Computed values

* Ni0.75Pd2.25B [Pnma, No. 62], disordered solid solution: r²SCAN alloy mixing energy E_mix 57.9 meV/atom, solid-solution interaction parameter W 0.412 eV per shared site, crystal density 10.28 g/cm^3, unit-cell volume increase over the Vegard value 1.1 %
* AgInTe1.25Se0.75 [I-42d, No. 122], disordered solid solution: r2SCAN+rVV10 alloy mixing energy E_mix 8.5 meV/atom, solid-solution interaction parameter W 0.072 eV per shared site, crystal density 5.89 g/cm^3, unit-cell volume increase over the Vegard value -0.2 %
* Sb1.5Rh0.5Te3 [R-3m, No. 166], disordered solid solution: r2SCAN+rVV10 alloy mixing energy E_mix 4.5 meV/atom, solid-solution interaction parameter W 0.060 eV per shared site, net magnetic spin moment μ_spin 0.00 μB per atom, crystal density 6.72 g/cm^3, unit-cell volume increase over the Vegard value 1.4 %
* La0.762Nd0.238AlO3 [Pm-3m, No. 221], disordered solid solution: r²SCAN alloy mixing energy E_mix 0.2 meV/atom, solid-solution interaction parameter W 0.006 eV per shared site, crystal density 6.62 g/cm^3, unit-cell volume increase over the Vegard value 0.1 %
* Ta0.222Mo0.778Si2 [P6222], random alloy: r²SCAN (remark: Its Ta was calculated without spin, though such an ion may have a moment. In our three tests the state with spin was the lower, so these values may be a wrong state's) alloy mixing energy E_mix 12.6 meV/atom, solid-solution interaction parameter W 0.220 eV per shared site, crystal density 6.99 g/cm^3, unit-cell volume increase over the Vegard value 0.0 %
* Cu0.125Ag0.875AlS2 [I-42d], random alloy: r²SCAN alloy mixing energy E_mix 5.9 meV/atom, solid-solution interaction parameter W 0.214 eV per shared site, crystal density 3.85 g/cm^3, unit-cell volume increase over the Vegard value -0.1 %
* RuSi0.233Al0.767 [Pm-3m, No. 221], disordered solid solution: r²SCAN alloy mixing energy E_mix -51.4 meV/atom, solid-solution interaction parameter W -0.574 eV per shared site, crystal density 8.20 g/cm^3, unit-cell volume increase over the Vegard value -0.4 %
* Zn0.5Mg0.5V2O4 [I41/a, No. 88], disordered solid solution: r2SCAN+U alloy mixing energy E_mix -0.4 meV/atom, solid-solution interaction parameter W -0.012 eV per shared site, net magnetic spin moment μ_spin 0.00 μB per atom, crystal density 4.69 g/cm^3, unit-cell volume increase over the Vegard value 0.0 %
* Ga0.633Ru0.367As [F-43m, No. 216], disordered solid solution: r²SCAN alloy mixing energy E_mix 118.8 meV/atom, solid-solution interaction parameter W 1.023 eV per shared site, net magnetic spin moment μ_spin 0.00 μB per atom, crystal density 5.92 g/cm^3, unit-cell volume increase over the Vegard value 0.9 %
* Ti0.641Zr0.359S2 [P-3m1, No. 164], disordered solid solution: r2SCAN+rVV10 alloy mixing energy E_mix 18.2 meV/atom, solid-solution interaction parameter W 0.237 eV per shared site, crystal density 3.43 g/cm^3, unit-cell volume increase over the Vegard value 0.4 %
* Al3BiC3 [R-3m, No. 166], disordered solid solution: r²SCAN (remark: The cell didn't keep the structure that is given, since its atoms moved up to 1.6 Å from their sites, so its values are those of a distorted form) alloy mixing energy E_mix 99.4 meV/atom, solid-solution interaction parameter W 0.928 eV per shared site, crystal density 5.50 g/cm^3, unit-cell volume increase over the Vegard value 2.8 %
* Sc5Ge2.25Ga0.75 [P63/mcm, No. 193], disordered solid solution: r²SCAN alloy mixing energy E_mix -7.7 meV/atom, solid-solution interaction parameter W -0.110 eV per shared site, crystal density 4.50 g/cm^3, unit-cell volume increase over the Vegard value 0.0 %
* Hg0.743Mg0.257Te [F-43m, No. 216], disordered solid solution: r2SCAN+rVV10 alloy mixing energy E_mix 9.5 meV/atom, solid-solution interaction parameter W 0.099 eV per shared site, crystal density 6.83 g/cm^3, unit-cell volume increase over the Vegard value 0.0 %
* Hg0.486Cd0.514Te [F-43m, No. 216], disordered solid solution: r2SCAN+rVV10 alloy mixing energy E_mix 3.8 meV/atom, solid-solution interaction parameter W 0.030 eV per shared site, crystal density 6.77 g/cm^3, unit-cell volume increase over the Vegard value -0.1 %
* Sr0.5Ba0.5Gd2O4 [Pnma], random alloy: r²SCAN alloy mixing energy E_mix 4.4 meV/atom, solid-solution interaction parameter W 0.124 eV per shared site, net magnetic spin moment μ_spin 0.00 μB per atom, crystal density 7.43 g/cm^3, unit-cell volume increase over the Vegard value 0.2 %
* Y0.933Ru0.067N [Fm-3m, No. 225], disordered solid solution: r²SCAN alloy mixing energy E_mix 2.9 meV/atom, solid-solution interaction parameter W 0.092 eV per shared site, net magnetic spin moment μ_spin 0.03 μB per atom, crystal density 6.04 g/cm^3, unit-cell volume increase over the Vegard value -0.4 %